{"formula": "TaC (tantalum carbide)", "sg": "Fm-3m", "case": "randomly distributed W_Ta substitutional defects, defect-to-lattice-site ratio 2.9:100, corresponding to 6% of the tantalum positions", "xc": "LDA on PBEsol geometries", "density of states at the Fermi level [states/(eV atom)]": 0.33}
{"formula": "an isolated pair of neutral F and S atoms", "case": "lowest electronic state found, relative to the separate atoms", "xc": "scalar-relativistic MP2", "remark": "not checked against measurements", "interaction energy (0.1 Å apart) [eV]": 10714.6, "interaction energy (0.125 Å apart) [eV]": 7524.1, "interaction energy (0.15 Å apart) [eV]": 5560.4, "interaction energy (0.2 Å apart) [eV]": 3310.4, "interaction energy (0.25 Å apart) [eV]": 2092.1, "interaction energy (0.3 Å apart) [eV]": 1381.6}
{"formula": "unimolecular decomposition of MoHF2(g) to MoHF(g) and F(g)", "xc": "PBE0-D3(BJ)//ωB97X-D3(BJ)", "remark": "not checked against measurements", "bond dissociation energy at 0 K [eV]": 5.23}
{"formula": "nonpolar o-phase (Pbcn) HfO2 (001) film with 6 layers of metal ions and vacuum on both sides", "case": "indexing cell 4.9 Å × 5.7 Å × 5.2 Å, H2O uptake of 2 per 28 Å² per side", "xc": "one-shot HSE06 on r2SCAN+rVV10 orbitals and geometries", "remark": "not checked against measurements; sensitive to the arrangement of H", "change in ionisation energy from the bare film (from the bulk band edge, mean of both faces) [eV]": -0.57}
{"formula": "dissociative electron capture by AlCl(NH2) in the gas phase giving AlCl + NH2⁻", "xc": "ωB97M-V//ωB97X-D3(BJ)", "remark": "not checked against measurements", "thermochemical threshold energy at 0 K [eV]": 1.63}
{"formula": "an isolated pair of neutral Be and Sr atoms", "case": "lowest electronic state found, spin-unrestricted", "xc": "scalar-relativistic r2SCAN", "net number of unpaired spins (0.35 Å apart)": 2, "net number of unpaired spins (0.4 Å apart)": 2, "net number of unpaired spins (0.45 Å apart)": 2, "net number of unpaired spins (0.5 Å apart)": 2, "net number of unpaired spins (0.6 Å apart)": 2, "net number of unpaired spins (0.7 Å apart)": 2}
{"formula": "gas-phase reaction GaMe2(NH2) → GaMe2 + NH2", "xc": "a collision-limit estimate on CCSD(T)//PBE0-D3(BJ)", "remark": "not checked against measurements", "log10 of an upper bound on the high-pressure rate constant in s⁻¹ (200 °C)": -25.5, "log10 of an upper bound on the high-pressure rate constant in s⁻¹ (300 °C)": -17.9, "log10 of an upper bound on the high-pressure rate constant in s⁻¹ (400 °C)": -12.6}
{"formula": "boundary self-diffusion in fcc Al along the Σ5 (310)[001] STGB", "xc": "RPBE", "remark": "the same calculation in r2SCAN missed its lab check", "activation energy including any defect formation (along [001]) [eV]": 0.52, "activation energy including any defect formation (along [1-30]) [eV]": 0.81, "activation energy in the easiest direction minus the bulk's [eV]": -0.72}
{"formula": "180° DW on (10-10) in wurtzite-type Ga0.750In0.250N", "case": "IDB* boundary (zigzag), random-alloy model with 216 sites, one configuration only", "xc": "r2SCAN on r2SCAN+rVV10 geometries", "remark": "not checked against measurements", "wall energy [mJ/m²]": 272, "mean barrier for the wall to move one step, held flat [mJ/m²]": 514}
{"formula": "vacuum-separated Hf0.5Zr0.5O2 (111) slab containing 2 cation planes and constructed from the non-centrosymmetric orthorhombic structure (space group Pca2_1)", "case": "polar c axis, layer-by-layer Hf/Zr ordering, coverage of 4 H2O on each face with 1 H⁺ relocated from the positive to the negative face, both per 45 Å²", "xc": "r2SCAN+rVV10", "remark": "not checked against measurements; some molecules are loosely bound and turn easily; sensitive to the arrangement of H; the k-mesh can miss a band edge", "ionisation energy (polarization's positive face) [eV]": 6.22, "ionisation energy (polarization's negative face) [eV]": 5.19}
{"formula": "gaseous NbCl5(AsH3)", "case": "name: (arsine)pentachloroniobium", "xc": "ωB97M-V//ωB97X-D3(BJ)", "remark": "DFT may falsely share the charge between the ion's pieces", "change in the cation's energy on relaxing from the neutral's geometry (the cation is in loosely held pieces) [eV]": -1.14}
{"formula": "Ge(GeH3)2F-GeH3 + F⁻ reaction in water (Ge-Ge cleavage, Ge cluster model)", "case": "3 added explicit waters, c(etchant) = 1 mol/L, along the associative path", "xc": "PBE0-D3(BJ)/SMD//B3LYP-D4", "remark": "this method missed its lab check", "Gibbs energy of the reactant complex relative to the separated reactants (25 °C) [kJ/mol]": 34.1, "Gibbs energy of the first intermediate relative to the separated reactants (adduct, 25 °C) [kJ/mol]": 20.1, "Gibbs energy of the second intermediate relative to the separated reactants (with the bond broken and a new group on the center, 25 °C) [kJ/mol]": 125.0, "Gibbs energy of the third transition state relative to the separated reactants (H transfer, 25 °C) [kJ/mol]": 135.9, "Gibbs energy of the product complex relative to the separated reactants (25 °C) [kJ/mol]": 44.2}
{"formula": "bare (0001) face of ruthenium", "case": "HfCl4 adsorbed on a full inhibitor layer of bis(dimethylamino)dimethylsilane (bound by SiMe2(NMe2)2 → SiC6H17N2* + ½ H2; 1.9 per nm²), A = 1.57 nm², P = 10 Pa", "xc": "transition-state theory on r2SCAN+rVV10", "remark": "not checked against measurements; with estimated vibrations", "log10 of the equilibrium fractional coverage by the intact molecule, ignoring reactions (250 °C)": -5.8}
{"formula": "surface reaction cyclo[CH(CH2CH3)CH2CH2CH2CH2]* → cyclo[C(CH2CH3)CH2CH2CH2CH2]* + H* over the Si-terminated (111) plane of NiSi2", "xc": "r2SCAN+rVV10//rev-vdW-DF2", "remark": "not checked against measurements", "reaction energy (each species adsorbed separately) [eV]": -0.45}
{"formula": "gas-phase dissociative ionization e⁻ + SnF4(thf) → SnF3(thf) + F⁺ + 2 e⁻", "case": "thf: tetrahydrofuran", "xc": "PBE0-D3(BJ)//ωB97X-D3(BJ)", "remark": "not checked against measurements", "thermochemical threshold energy at 0 K [eV]": 22.06}
{"formula": "IrAl", "sg": "Pm-3m", "case": "Hf on Al's site at the antiphase boundary on (110), with a shift of 1/2[1-11], after sliding sideways from the ideal structure", "xc": "r²SCAN", "Bader charge of Hf (on the site nearest the fault plane) [e]": 1.79, "distance from Hf to its nearest atom (on the site nearest the fault plane) [Å]": 2.622, "Bader charge of Hf (far from the fault) [e]": 1.81, "distance from Hf to its nearest atom (far from the fault) [Å]": 2.653, "relaxation volume (far from the fault) [Å³]": 9.1}
{"formula": "m-ZrO2 (010) slab in vacuum (P21/c, 6 cation layers)", "case": "adsorbate density 3 H2O/27 Å² on each face", "xc": "one-shot HSE06 on r2SCAN+rVV10 orbitals and geometries", "remark": "not checked against measurements; some molecules are loosely bound and turn easily; sensitive to the arrangement of H; the k-mesh can miss a band edge", "ionisation energy (mean of both faces) [eV]": 6.59, "electron affinity (mean of both faces) [eV]": 1.12, "calculated band gap (counting any surface states) [eV]": 5.47}
{"formula": "GaN (gallium nitride)", "case": "nitrogen antisite on the gallium site (N_Ga), overall spin moment 0 μB when the defect charge is 0, 1 μB when it is -1, metastable arrangement when it is 0", "xc": "r²SCAN", "remark": "such values missed their lab check", "relaxation energy (charge 0, from the geometry of charge -1) [eV]": 0.71, "Huang Rhys factor (charge 0, from the geometry of charge -1)": 19, "effective phonon energy (charge 0, along the 0/-1 configuration coordinate) [meV]": 32, "relaxation energy (charge -1, from the geometry of charge 0) [eV]": 0.52, "Huang Rhys factor (charge -1, from the geometry of charge 0)": 18, "effective phonon energy (charge -1, along the 0/-1 configuration coordinate) [meV]": 23}
{"formula": "SiClOH(ads) → OH(ads) + SiCl(ads) on hexagonal MoSi2(10-11) (Si termination)", "xc": "harmonic transition-state theory on r2SCAN+rVV10//rev-vdW-DF2", "remark": "the same calculation in rev-vdW-DF2 missed its lab check on barriers", "log10 of the forward rate constant in s⁻¹ (200 °C)": 10.4, "log10 of the forward rate constant in s⁻¹ (300 °C)": 10.8, "log10 of the forward rate constant in s⁻¹ (400 °C)": 11.2, "log10 of the backward rate constant in s⁻¹ (300 °C, per site at unit coverages)": 7.9}
{"formula": "gas-phase dissociation MoCp2(OH) → MoCp(OH) + Cp", "xc": "ωB97M-V//ωB97X-D3(BJ)", "remark": "not checked against measurements", "bond dissociation energy at 0 K [eV]": 3.22}
{"formula": "amorphous indium zinc oxide with an atomic In:Zn ratio of 1:1", "case": "O atom (bonded to 3 Zn; to 1 In and 3 Zn without the defect; 3.11 Å from the defect) at interstitial H (charge -1; as a hydroxyl; nearest metals Zn at 2.7 Å, In at 2.7 Å, In at 2.8 Å, Zn at 2.8 Å and In at 3.0 Å)", "xc": "HSE06 on r2SCAN geometries", "remark": "such values missed their lab check; a learned potential made the glass; it may ionize in a larger cell; metals trap two of the electrons, and in HSE06 such forms are almost never as stable as charge +1; includes a lasting rearrangement of the glass", "quadrupole coupling C_Q of ¹⁷O [MHz]": 3.46}
{"formula": "disordered RuO2 layer on Ru(0001), with 3.8 OH per nm² (a model of ruthenium's native oxide) versus amorphous SiO2 with 4.1 OH per nm²", "case": "initial uptake of tricarbonyl(trimethylenemethane)ruthenium after the inhibitor butanethiol (100 Pa; a full layer wherever it stays), p_precursor = 10 Pa", "xc": "transition-state theory on rev-vdW-DF2//r2SCAN+rVV10 (no better than guessing on published processes)", "remark": "this method missed its lab check on sticking probabilities; first steps on ideal surfaces, not a film's selectivity; one patch of a glass that a learned potential made; the limits are for a further step that takes 1 s or no time; the reference surface relaxed to a lower form; the slab has a lower form; this approach missed its lab check on selectivity; uptake on oxidised Ru may be too low", "lower limit of log10 of the uptake rate on oxidised Ru over that on SiO2 (250 °C)": -11.4, "lower limit of log10 of the uptake rate on oxidised Ru over that on SiO2 (350 °C)": -9.5, "upper limit of log10 of the uptake rate on oxidised Ru over that on SiO2 (250 °C)": -9.1, "upper limit of log10 of the uptake rate on oxidised Ru over that on SiO2 (350 °C)": -5.5}
{"formula": "amorphous SiBCN containing 8 atomic percent hydrogen (modeled as Si28B24N54C8H10)", "case": "one NH3 molecule", "xc": "r2SCAN on r2SCAN+rVV10 geometries", "remark": "not checked against measurements; the glass is a bond-switching model; for the intact gas, which may also react with the glass; in some cells counted from a lower form of the glass", "solution energy at the lowest site (from the free gas, negative if bound, median over 5 cells) [eV]": -1.14}
{"formula": "8-formula-unit CaTiO3 perovskite supercell with 1 Zr substituted for Ti", "case": "stress-free, space group P1, pseudocubic axes a ≤ b ≤ c", "xc": "r2SCAN+rVV10", "remark": "not checked against measurements; the cell is polar, so this may be a frozen ferroelectric's response; includes local shifts around the defects", "ionic polarization from formal charges [μC/cm²]": 7.7}
{"formula": "bare W(110)", "case": "C atom (bonded to 3 H and C; one of 3 alike) of intact adsorbed (2,4-dimethylpentadienyl)(ethylcyclopentadienyl)ruthenium, coverage 0.88 per nm²", "xc": "r2SCAN ΔSCF on r2SCAN+rVV10 geometries", "remark": "not checked against measurements; partly dissociated, with a bond stretched by over 18%", "core-level C 1s binding-energy shift (relative to C bonded to 3 H and C in gaseous Ru(EtCp)(dmpd), 1.50 Å from its heavy neighbour, after adding the adsorbate-free surface's work function) [eV]": -0.30, "initial-state part of the C 1s shift (relative to C bonded to 3 H and C in gaseous Ru(EtCp)(dmpd), 1.50 Å from its heavy neighbour, after adding the adsorbate-free surface's work function) [eV]": 1.65, "final-state (screening) part of the C 1s shift (relative to C bonded to 3 H and C in gaseous Ru(EtCp)(dmpd), 1.50 Å from its heavy neighbour, after adding the adsorbate-free surface's work function) [eV]": -1.95}
{"formula": "CH3NC(CH3)NCH on Co/Si-terminated CoSi(100)", "xc": "rev-vdW-DF2", "remark": "this method missed its lab check", "formation energy (against CH4(g), NH3(g) and H2(g)) [eV]": 3.73}
{"formula": "amorphous SiO2 with 4.1 Si-CH3 per nm²", "case": "recoil ejection of H from the surface, kick along the outward normal to the H atom, which has 1 H-C bond to the surface and is outermost, 1.45 nm² cell at 0 K, one trajectory after a recoil of 5.086 eV", "xc": "r2SCAN molecular dynamics", "remark": "a learned potential made the glass", "rise of the H (at 1.83 fs) [Å]": 0.53, "rise of the H (at 4.27 fs) [Å]": 1.04, "rise of the H (at 8.17 fs) [Å]": 1.51, "rise of the H (at 16.93 fs) [Å]": 2.00, "rise of the H (at 31.77 fs) [Å]": 2.56}
{"formula": "InGaZnO4 (R3m) containing 3.1×10²¹ cm⁻³ of Ti_Ga defects (25% of Ga sites)", "case": "ordered uncharged dopants in a crystal with separate gallium and zinc layers, r2SCAN-optimized lattice of the undoped material, spin-orbit effects ignored", "xc": "LAK on r2SCAN geometries", "remark": "the same calculation in HSE06 missed its lab check; dopant states pin the Fermi level, so the carrier count is an estimate", "Fermi level above the valence band edge [eV]": 3.670, "rise of the absorption edge [eV]": 1.704, "optical effective mass of the electrons [m_e]": 0.630, "unscreened plasma energy [eV]": 2.02}
{"formula": "CH3CCHC/Co(0001) adsorption system", "xc": "optB88-vdW//rev-vdW-DF2", "remark": "the same calculation in rev-vdW-DF2 missed its lab check", "formation energy (against CH4(g) and H2(g)) [eV]": 4.08}
{"formula": "an isolated pair of neutral F and Xe atoms", "case": "lowest electronic state found, relative to the separate atoms", "xc": "scalar-relativistic Hartree-Fock", "remark": "not checked against measurements", "interaction energy (0.5 Å apart) [eV]": 957.3, "interaction energy (0.6 Å apart) [eV]": 551.6, "interaction energy (0.7 Å apart) [eV]": 340.5, "interaction energy (0.8 Å apart) [eV]": 216.3, "interaction energy (0.9 Å apart) [eV]": 134.7, "interaction energy (1 Å apart) [eV]": 82.52}
{"formula": "amorphous phase of In-Ga-Zn-O with 1:1:4 cation stoichiometry", "case": "Zn atom (bonded to 5 O; 3.95 Å from the defect) at an O vacancy holding two H (charge 0; as two H on metals; the missing O was bonded to 1 Ga and 2 Zn; nearest metals Zn at 1.8 Å, Zn at 1.9 Å, Ga at 2.4 Å, Zn at 3.3 Å and Ga at 3.3 Å)", "xc": "r²SCAN", "remark": "such values missed their lab check; a learned potential made the glass", "quadrupole coupling C_Q of ⁶⁷Zn [MHz]": 16.9, "field-gradient asymmetry η": 0.27}
{"formula": "gas-phase reaction GeMe3(iBu) → GeHMe3 + Me2C=CH2", "xc": "ωB97M-V//PBE0-D3(BJ)", "remark": "not checked against measurements", "reaction enthalpy at 298 K [kJ/mol]": 95.8, "Gibbs energy of reaction at 298 K and 1 bar [kJ/mol]": 48, "Gibbs energy of reaction at 500 K and 1 bar [kJ/mol]": 13, "Gibbs energy of reaction at 700 K and 1 bar [kJ/mol]": -21}